First-principles data

Co2O(PO4) (C2/c); HSE06; maximum on-site magnetic moment: 3.02 μ_B; net magnetization: 0.00 T
Al2RuO6 (Pbcn); r2SCAN (remark: the magnetic order is undecided); maximum on-site magnetic moment: 1.03 μ_B; net magnetization: 0.00 T; absolute DOS spin polarization at EF: 0.00 %; energy of the lowest non-ferromagnetic order relative to the ferromagnetic state: -3 meV per magnetic atom
SrRuO5 (P21/c); r2SCAN; maximum on-site magnetic moment: 0.81 μ_B; net magnetization: 0.22 T
CsCu2F6 (I41/amd); r²SCAN+rVV10; maximum on-site magnetic moment: 0.98 μ_B; net magnetization: 0.00 T; absolute DOS spin polarization at EF: 0.00 %; energy of the lowest non-ferromagnetic order relative to the ferromagnetic state: -41 meV per magnetic atom
LaMnNi2 (Cmcm); r2SCAN; maximum on-site magnetic moment: 3.55 μ_B; net magnetization: 0.00 T; absolute DOS spin polarization at EF: 0.00 %; energy of the lowest non-ferromagnetic order relative to the ferromagnetic state: -5 meV per magnetic atom
Gd2SnO4 (C2/c); r²SCAN+rVV10 (remark: the magnetic order is undecided); maximum on-site magnetic moment: 6.87 μ_B; net magnetization: 0.00 T; energy of the lowest non-ferromagnetic order relative to the ferromagnetic state: -3 meV per magnetic atom
ZnMnO2 (I-42d); r²SCAN+U; maximum on-site magnetic moment: 4.01 μ_B; net magnetization: 0.00 T; energy of the lowest non-ferromagnetic order relative to the ferromagnetic state: -99.9 meV per magnetic atom
YV6W (P21/m); r2SCAN; maximum on-site magnetic moment: 1.39 μ_B; net magnetization: 0.00 T; absolute DOS spin polarization at EF: 0.00 %
Fe4CoNiPd2Al8 (I4/mmm); r²SCAN+rVV10; maximum on-site magnetic moment: 2.36 μ_B; net magnetization: 0.15 T; absolute DOS spin polarization at EF: 9 %
VNi6Si (P4/mmm); r2SCAN (remark: the magnetic order is undecided); maximum on-site magnetic moment: 0.37 μ_B; net magnetization: 0.06 T; absolute DOS spin polarization at EF: 44 %; energy of the lowest non-ferromagnetic order relative to the ferromagnetic state: 2 meV per magnetic atom
Mn3MoO6 (R3); HSE06; maximum on-site magnetic moment: 4.21 μ_B; net magnetization: 0.00 T; energy of the lowest non-ferromagnetic order relative to the ferromagnetic state: -39 meV per magnetic atom
BaAg2MnO6 (Pnma); r2SCAN; maximum on-site magnetic moment: 1.32 μ_B; net magnetization: 0.00 T; energy of the lowest non-ferromagnetic order relative to the ferromagnetic state: -34 meV per magnetic atom
Y4MnFe3O12 (Pc); r2SCAN; maximum on-site magnetic moment: 3.81 μ_B; net magnetization: 0.00 T; energy of the lowest non-ferromagnetic order relative to the ferromagnetic state: -195 meV per magnetic atom
V3O4 (Fdd2); r²SCANh; maximum on-site magnetic moment: 1.80 μ_B; net magnetization: 0.33 T; energy of the lowest non-ferromagnetic order relative to the ferromagnetic state: -120 meV per magnetic atom
Ni10O9(OH)2 (P-3m1); r²SCAN+U+rVV10; maximum on-site magnetic moment: 1.67 μ_B; net magnetization: 0.00 T; energy of the lowest non-ferromagnetic order relative to the ferromagnetic state: -100 meV per magnetic atom
Fe3Ni2Cu3 (P2/m); r2SCAN (remark: the magnetic order is undecided); maximum on-site magnetic moment: 2.99 μ_B; net magnetization: 1.25 T; absolute DOS spin polarization at EF: 42 %; energy of the lowest non-ferromagnetic order relative to the ferromagnetic state: 0.0 meV per magnetic atom
Cd2NiO2(OH)2 (R-3m); r2SCAN; maximum on-site magnetic moment: 1.64 μ_B; net magnetization: 0.00 T; energy of the lowest non-ferromagnetic order relative to the ferromagnetic state: -5 meV per magnetic atom
TiSi2O5 (Immm); r²SCAN+U; maximum on-site magnetic moment: 0.88 μ_B; net magnetization: 0.00 T; energy of the lowest non-ferromagnetic order relative to the ferromagnetic state: -157 meV per magnetic atom
FeMoO3 (P-1); r²SCAN+U (remark: the magnetic order is undecided); maximum on-site magnetic moment: 3.38 μ_B; net magnetization: 0.00 T; energy of the lowest non-ferromagnetic order relative to the ferromagnetic state: -72 meV per magnetic atom
MnCuZnP2 (Pmc21); r²SCAN+rVV10; maximum on-site magnetic moment: 3.89 μ_B; net magnetization: 0.00 T; absolute DOS spin polarization at EF: 0.00 %; energy of the lowest non-ferromagnetic order relative to the ferromagnetic state: -13 meV per magnetic atom
IrAsO5 (P21212); r²SCAN+rVV10 (remark: the magnetic order is undecided); maximum on-site magnetic moment: 0.26 μ_B; net magnetization: 0.05 T; absolute DOS spin polarization at EF: 11 %; energy of the lowest non-ferromagnetic order relative to the ferromagnetic state: 0.0 meV per magnetic atom
BaCaRe2O6 (Pmc21); HSE06; maximum on-site magnetic moment: 1.28 μ_B; net magnetization: 0.00 T; energy of the lowest non-ferromagnetic order relative to the ferromagnetic state: -404 meV per magnetic atom
V2CrB5 (Cmcm); r2SCAN; maximum on-site magnetic moment: 1.18 μ_B; net magnetization: 0.00 T; absolute DOS spin polarization at EF: 0.00 %; energy of the lowest non-ferromagnetic order relative to the ferromagnetic state: -57 meV per magnetic atom
CaMn2F6 (Immm); r²SCAN+U; maximum on-site magnetic moment: 4.40 μ_B; net magnetization: 0.00 T; energy of the lowest non-ferromagnetic order relative to the ferromagnetic state: -6 meV per magnetic atom